Compound; System; Functional; Remark; Result
enol of pentane-2,4-dione adsorbed on the clean (110) face of RuAl; associative (non-dissociative) adsorption at 1.00 nm⁻²; r²SCAN+rVV10; -; "substrate deformation energy E_def,sub 0.48 eV; deformation energy of the adsorbate 2.16 eV; adsorbate-surface interaction energy relative to the deformed fragments -4.51 eV; nonlocal vdW term of the adsorption energy -0.68 eV"
amorphous mixed oxide of indium, gallium and zinc in the atomic proportions 2:1:2; "Zn atom (bonded to 4 O; 2.89 Å from the defect) at interstitial H (charge +1; as a hydroxyl; nearest metals Zn at 2.5 Å, Zn at 2.6 Å, In at 2.8 Å, Zn at 2.9 Å and Zn at 3.0 Å)"; LAK on r²SCAN geometries; "such values missed their lab check; a learned potential made the glass"; ⁶⁷Zn NMR quadrupolar coupling parameter C_Q 25.3 MHz
amorphous In-Ga-Zn oxide (In:Ga:Zn = 1:3:6); "O atom (bonded to 1 Ga and 3 Zn; 3.57 Å from the defect) at an O vacancy holding one H (charge +1; as H on metal; the missing O was bonded to 1 In and 2 Zn; nearest metals Zn at 1.9 Å, In at 2.1 Å, Zn at 2.4 Å, Zn at 3.0 Å and Zn at 3.0 Å)"; LAK on r²SCAN geometries; "such values missed their lab check; a learned potential made the glass"; electric quadrupole coupling constant C_Q of the O-17 nucleus -2.04 MHz
amorphous mixed oxide of indium, gallium and zinc in the atomic proportions 3:1:2; "O atom (bonded to 3 In and 1 Zn; 2.75 Å from the defect) at interstitial H (charge +1; as a hydroxyl; nearest metals Zn at 2.5 Å, Ga at 2.5 Å, In at 2.6 Å, In at 2.8 Å and In at 2.9 Å)"; HSE06 on r²SCAN geometries; "such values missed their lab check; a learned potential made the glass"; electric quadrupole coupling constant C_Q of the O-17 nucleus 3.77 MHz